Computed values

At the GGA-PBEsol level, a (110)-oriented ordered Hf<sub>0.5</sub>Ti<sub>0.5</sub> surface [Pm-3m, No. 221] shows a surface formation energy of 1.87 J m⁻².
At the r2SCAN+rVV10 level, a (110)-oriented CdIn<sub>2</sub>PbAs<sub>4</sub> surface [I-42m, No. 121] shows a surface formation energy of 0.65 J m⁻².
According to r2SCAN+D4, a (210)-oriented S surface [Pa-3, No. 205] has a surface formation energy of 0.15 J m⁻².
At the r²SCAN level, a (110)-oriented ScNiSb surface [F-43m, No. 216] (non-spin-polarized) shows a surface formation energy of 0.42 J m⁻².
At the r2SCAN+rVV10 level, a (51-2)-oriented CuCdAlTe<sub>3</sub> surface [Cm, No. 8] shows a surface formation energy of 0.47 J m⁻².
According to r²SCAN, a (111)-oriented Ir<sub>2</sub>FeGa surface [Fm-3m, No. 225] has a surface formation energy of 2.32 J m⁻².
At the r²SCAN level, a (110)-oriented Ta<sub>2</sub>MnB<sub>4</sub> surface [Immm, No. 71] shows a surface formation energy of 2.72 J m⁻².
At the r²SCAN level, a (311)-oriented Fe<sub>9</sub>Ge surface [C2, No. 5] shows a surface formation energy of 2.12 J m⁻².